r2SCAN shifted to the HSE06 gap with spin–orbit coupling gives Li2TlI2Br [P-4m2] a refractive index at long wavelengths of 2.07, an electronic permittivity of 4.28, a refractive index at 589 nm of 2.17, a birefringence at long wavelengths of 0.018, a birefringence at 589 nm of 0.026 and a Abbe number of 14. r2SCAN+rVV10 shifted to the HSE06 gap gives Nd2S2Te [No. 164] a refractive index at long wavelengths of 2.63, an electronic permittivity of 6.91, a refractive index at 589 nm of 2.84, a birefringence at long wavelengths of 0.042, a birefringence at 589 nm of 0.066 and an onset of direct absorption at 1 per μm of 2.89 eV. r2SCAN+rVV10 shifted to the HSE06 gap gives Ba6SbP3 [P21/m] a refractive index at long wavelengths of 2.77, an electronic permittivity of 7.66, a refractive index at 589 nm of 3.38, a birefringence at long wavelengths of 0.042, a birefringence at 589 nm of 0.492 and an onset of direct absorption at 1 per μm of 1.14 eV. r2SCAN shifted to the HSE06 gap predicts that Rb2SiTe3O12 [R-3m] has a refractive index at long wavelengths of 1.84, an electronic permittivity of 3.37, a refractive index at 589 nm of 1.87, a birefringence at long wavelengths of 0.066, a birefringence at 589 nm of 0.073 and a Abbe number of 30. r2SCAN shifted to the HSE06 gap gives Ca2Hf3O8 [No. 12] a refractive index at long wavelengths of 1.88, an electronic permittivity of 3.54, a refractive index at 589 nm of 1.91, a birefringence at long wavelengths of 0.082, a birefringence at 589 nm of 0.087 and a Abbe number of 47. r2SCAN shifted to the HSE06 gap with spin–orbit coupling gives Bi4Li2Mg2Sr3 [No. 164] a refractive index at long wavelengths of 3.34, an electronic permittivity of 11.2, a refractive index at 589 nm of 4.24, a birefringence at long wavelengths of 0.177, a birefringence at 589 nm of 0.378 and an onset of direct absorption at 1 per μm of 0.76 eV. r2SCAN shifted to the HSE06 gap predicts that Li4Ca(BO3)2 [Pnnm] has a refractive index at long wavelengths of 1.60, an electronic permittivity of 2.55, a refractive index at 589 nm of 1.61, a birefringence at long wavelengths of 0.064, a birefringence at 589 nm of 0.067 and a Abbe number of 68. r2SCAN shifted to the HSE06 gap predicts that YAl2CmO6 [Imm2] has a refractive index at long wavelengths of 1.98, an electronic permittivity of 3.93, a refractive index at 589 nm of 2.01, a birefringence at long wavelengths of 0.045, a birefringence at 589 nm of 0.047 and a Abbe number of 53. r2SCAN shifted to the HSE06 gap predicts that ordered Mg0.25Zn0.75Se [No. 215] has a refractive index at long wavelengths of 2.36, an electronic permittivity of 5.58, a refractive index at 589 nm of 2.51, an onset of direct absorption at 1 per μm of 2.66 eV, a theoretical onset above band gap of 0.02 eV and an onset of direct absorption at 10 per μm of 3.86 eV. r2SCAN+rVV10 shifted to the HSE06 gap predicts that C20H26N4 [No. 2] has a refractive index at long wavelengths of 1.72, an electronic permittivity of 2.96, a refractive index at 589 nm of 1.75, a birefringence at long wavelengths of 0.192, a birefringence at 589 nm of 0.214 and a Abbe number of 31. r2SCAN shifted to the HSE06 gap predicts that CaF8Mg2Zn [No. 65] has a refractive index at long wavelengths of 1.41, an electronic permittivity of 1.99, a refractive index at 589 nm of 1.42, a birefringence at long wavelengths of 0.017, a birefringence at 589 nm of 0.018 and a Abbe number of 110. r2SCAN+rVV10 shifted to the HSE06 gap gives AlGaTe3 [No. 9] a refractive index at long wavelengths of 2.91, an electronic permittivity of 8.45, a refractive index at 589 nm of 3.50, a birefringence at long wavelengths of 0.072, a birefringence at 589 nm of 0.432 and an onset of direct absorption at 1 per μm of 1.94 eV. r2SCAN shifted to the HSE06 gap predicts that CsCuSnF6 [P312] has a refractive index at long wavelengths of 1.44, an electronic permittivity of 2.08, a refractive index at 589 nm of 1.47, a birefringence at long wavelengths of 0.026, a birefringence at 589 nm of 0.043 and an onset of direct absorption at 1 per μm of 2.79 eV. r2SCAN+rVV10 shifted to the HSE06 gap predicts that K3Po3SeTa [No. 160] has a refractive index at long wavelengths of 2.47, an electronic permittivity of 6.10, a refractive index at 589 nm of 3.09, a birefringence at long wavelengths of 0.184, a birefringence at 589 nm of 0.492 and an onset of direct absorption at 1 per μm of 1.64 eV. r2SCAN shifted to the HSE06 gap predicts that PuP5 [P21/m] has a refractive index at long wavelengths of 3.82, an electronic permittivity of 14.6, a refractive index at 589 nm of 4.42, a birefringence at long wavelengths of 0.093, a birefringence at 589 nm of 0.225 and an onset of direct absorption at 1 per μm of 1.29 eV. r2SCAN+rVV10 shifted to the HSE06 gap predicts that Cd3Cl7Rb [No. 12] has a refractive index at long wavelengths of 1.85, an electronic permittivity of 3.42, a refractive index at 589 nm of 1.89, a birefringence at long wavelengths of 0.069, a birefringence at 589 nm of 0.078 and a Abbe number of 32. r2SCAN+rVV10 shifted to the HSE06 gap gives CsC6HO4Cl2·2H2O [No. 14] a refractive index at long wavelengths of 1.88, an electronic permittivity of 3.53, a refractive index at 589 nm of 2.21, a birefringence at long wavelengths of 0.272, a birefringence at 589 nm of 0.556 and an onset of direct absorption at 1 per μm of 2.05 eV. r2SCAN+U shifted to the HSE06 gap predicts that MnHP2O7 (manganese(III) hydrogen pyrophosphate) [No. 14] has a refractive index at long wavelengths of 1.70, an electronic permittivity of 2.90, a refractive index at 589 nm of 1.73, a birefringence at long wavelengths of 0.110, a birefringence at 589 nm of 0.130 and a Abbe number of 31. r2SCAN+U shifted to the HSE06 gap predicts that CrLuO6Sr3 [No. 167] has a refractive index at long wavelengths of 1.94, an electronic permittivity of 3.78, a refractive index at 589 nm of 1.98, a birefringence at long wavelengths of 0.092, a birefringence at 589 nm of 0.104 and a Abbe number of 37. r2SCAN+U shifted to the HSE06 gap gives CoCu3F8 [No. 1] a refractive index at long wavelengths of 1.62, an electronic permittivity of 2.63, a refractive index at 589 nm of 1.69, a birefringence at long wavelengths of 0.171, a birefringence at 589 nm of 0.239 and a Abbe number of 8.9. r2SCAN shifted to the HSE06 gap gives La2O5Tc [No. 87] a refractive index at long wavelengths of 2.39, an electronic permittivity of 5.71, a refractive index at 589 nm of 2.59, a birefringence at long wavelengths of 0.149, a birefringence at 589 nm of 0.092 and an onset of direct absorption at 1 per μm of 1.96 eV. r2SCAN+U shifted to the HSE06 gap predicts that Cs3F9Ni2Sr [No. 164] has a refractive index at long wavelengths of 1.57, an electronic permittivity of 2.47, a refractive index at 589 nm of 1.58, a birefringence at long wavelengths of 0.001, a birefringence at 589 nm of 0.001 and a Abbe number of 77. r2SCAN shifted to the HSE06 gap gives Ba2F2O2 [No. 14] a refractive index at long wavelengths of 1.66, an electronic permittivity of 2.74, a refractive index at 589 nm of 1.67, a birefringence at long wavelengths of 0.066, a birefringence at 589 nm of 0.072 and a Abbe number of 52. r2SCAN shifted to the HSE06 gap with spin–orbit coupling gives AsAu2BiNa4 [No. 38] a refractive index at long wavelengths of 3.99, an electronic permittivity of 15.9, a refractive index at 589 nm of 3.52, a birefringence at long wavelengths of 2.036, a birefringence at 589 nm of 1.888 and an onset of direct absorption at 1 per μm of 0.61 eV. r2SCAN+rVV10 shifted to the HSE06 gap predicts that CsLaTeCl2 [Cmcm] has a refractive index at long wavelengths of 2.07, an electronic permittivity of 4.29, a refractive index at 589 nm of 2.20, a birefringence at long wavelengths of 0.274, a birefringence at 589 nm of 0.386 and an onset of direct absorption at 1 per μm of 1.88 eV. r2SCAN+rVV10 shifted to the HSE06 gap predicts that TbPdBi [F-43m] (remark: 4f levels left out) has a refractive index at long wavelengths of 4.48, an electronic permittivity of 20.1, a refractive index at 589 nm of 4.68, an onset of direct absorption at 1 per μm of 0.49 eV, a theoretical onset above band gap of 0.18 eV and an onset of direct absorption at 10 per μm of 1.22 eV. r2SCAN+rVV10 shifted to the HSE06 gap predicts that AgBr3Rb4 [No. 65] has a refractive index at long wavelengths of 1.81, an electronic permittivity of 3.27, a refractive index at 589 nm of 1.99, a birefringence at long wavelengths of 0.048, a birefringence at 589 nm of 0.194 and an onset of direct absorption at 1 per μm of 2.53 eV. r2SCAN+rVV10 shifted to the HSE06 gap predicts that MgS4Sb2 [No. 12] has a refractive index at long wavelengths of 2.68, an electronic permittivity of 7.17, a refractive index at 589 nm of 2.95, a birefringence at long wavelengths of 0.373, a birefringence at 589 nm of 0.508 and an onset of direct absorption at 1 per μm of 2.49 eV. r2SCAN shifted to the HSE06 gap gives Na3Pu4O12 [P-1] a refractive index at long wavelengths of 2.18, an electronic permittivity of 4.76, a refractive index at 589 nm of 2.36, a birefringence at long wavelengths of 0.131, a birefringence at 589 nm of 0.165 and an onset of direct absorption at 1 per μm of 2.34 eV. r2SCAN shifted to the HSE06 gap predicts that LiTaO3 [C2/m] has a refractive index at long wavelengths of 1.95, an electronic permittivity of 3.81, a refractive index at 589 nm of 1.99, a birefringence at long wavelengths of 0.082, a birefringence at 589 nm of 0.087 and a Abbe number of 34. In experiments on LiTaO3 (R3c), the refractive index is 2.176 (single crystal, n0), the electronic permittivity is 4.75 (single crystal, at 500 nm, along c, square of index near 500 nm, not long-wavelength limit) and the size of the birefringence is 0.002 (stoichiometric composition). r2SCAN+rVV10 shifted to the HSE06 gap gives C16H24CoKO10 [No. 146] a refractive index at long wavelengths of 1.62, an electronic permittivity of 2.63, a refractive index at 589 nm of 1.65, a birefringence at long wavelengths of 0.017, a birefringence at 589 nm of 0.018 and a Abbe number of 31. r2SCAN+rVV10 shifted to the HSE06 gap predicts that C2H2AgN7O4 [No. 19] has a refractive index at long wavelengths of 1.86, an electronic permittivity of 3.44, a refractive index at 589 nm of 1.91, a birefringence at long wavelengths of 0.250, a birefringence at 589 nm of 0.287 and a Abbe number of 20.